Calculated properties

PBEsol+DMFT run on HfTaNbC3 [Imm2, orthorhombic] finished: highest long-lived on-site d-electron moment in the paramagnetic (PM) phase = 0.000 μB, max. instantaneous d moment = 1.653 μB, quasi-particle mass in units of the bare band mass = 1.026
B1WC run on InGeI2Br [Cm, monoclinic] finished: computed energy gap = 2.2 eV